* In0.5Al0.1875Ga0.3125Sb/InAsSb (Sb fraction 0.5625) interface, pseudomorphic on InAs0.4375Sb0.5625(001): HSE06 with spin–orbit coupling (remark: a layer has next to no gap) electron barrier from the first layer into the second -0.574 eV, hole barrier from the first layer into the second 0.110 eV, computed first layer's gap 0.478 eV, computed second layer's gap 0.014 eV
* In0.6875Al0.3125As/InAs0.3125P0.6875 on InP(001): HSE06 with spin–orbit coupling electron barrier from the first layer into the second -0.117 eV, hole barrier from the first layer into the second 0.134 eV, computed first layer's gap 1.003 eV, computed second layer's gap 1.020 eV
* AlAsSb (Sb fraction 0.1875)/InAlAs (In fraction 0.375) interface, pseudomorphic on InP(001): HSE06 with spin–orbit coupling electron barrier from the first layer into the second 0.028 eV, hole barrier from the first layer into the second 0.092 eV, computed first layer's gap 1.491 eV, computed second layer's gap 1.611 eV
* La0.5Y0.5LuO3/Ba0.5Pb0.5TiO3 interface, pseudomorphic on PbSnO3(001): a dielectric-dependent hybrid with spin–orbit coupling (remark: this method failed a lab check: barrier for electrons) electron barrier from the first layer into the second -3.516 eV